DFT results

With HSE06, on the structure from r²SCAN+U, of the electrons alone, at long wavelengths, we obtain for NiHfB2O6 (R-3) a refractive index of 1.881 and a birefringence of 0.090.
With DFT-r2SCAN, we obtain for zirconium silicide (ZrSi2) (Cmcm) a density of 4.87 g/cm³, an energy above competing phases of -4 meV/atom, a cohesive energy of 5.67 eV/atom and a states at Fermi level of 0.21 per eV per atom. As measured, ZrSi2 (Cmcm) has a density of 4880 kg/m³ (orthorhombic).
Calculations on VAlB3 (P-3m1) with DFT-r2SCAN yield a bulk modulus of 166 GPa.
With r²SCAN+rVV10, we obtain for OsSbS (Pbca) an energy above competing phases of 11 meV/atom.
Calculations on bismuth titanium oxide (Bi2Ti2O7) (Cc) with DFT-r2SCAN yield an energy of formation of -2.42 eV per atom.
Calculations on InMg13Te7Se7 (P1) with HSEsol yield a theoretical band gap with spin-orbit coupling of 1.60 eV, a density of 3.76 g/cm³ and an energy above competing phases of 65 meV/atom.
Calculations on barium gold tin sulfide (BaAu2SnS4) (I222) with DFT-r2SCAN yield a shear modulus of 10 GPa and a Young's modulus of 28 GPa.
With DFT-r2SCAN, we obtain for barium copper silicide (BaCu4Si) (P-6m2) a net moment of 0.00 μB per atom.
Calculations on Ca2Sr2Ba2H7Cl4F (Pmm2) with DFT-r2SCAN yield an energy of formation of -1.71 eV per atom.
Calculations on scandium zirconium tungsten nitride (Sc4Zr3WN8) (R-3m) with DFT-r2SCAN yield a bulk modulus of 250 GPa.
Calculations on vanadium oxide (V5O12) (P-1) with r²SCAN+U yield an energy of formation of -2.30 eV per atom.
Calculations on Be2B2PN5 (C2) with DFT-r2SCAN yield a shear modulus of 258 GPa and a Young's modulus of 598 GPa.
With DFT-r2SCAN, we obtain for He(i) in NbTi4ZrRbSi10As2 (Imm2) a binding energy of one added He atom of -0.76 eV, a volume that one added He atom takes up of 6.6 Å³ and a change of the cell's net moment with one He atom added of 0.00 μB.
Calculations on a (13-3)-oriented surface of mercury beryllium telluride (HgBe2Te3) (Cc) with r²SCAN+rVV10 yield a surface energy of 0.42 J/m².
With DFT-r2SCAN, we obtain for sodium aluminum telluride (NaAlTe2) (I4/mcm) an electronic permittivity by r2SCAN of 6.62.
Calculations on Al9Mg7Ba3CsN16 (P1) with DFT-HSE06 yield a theoretical band gap of 3.53 eV.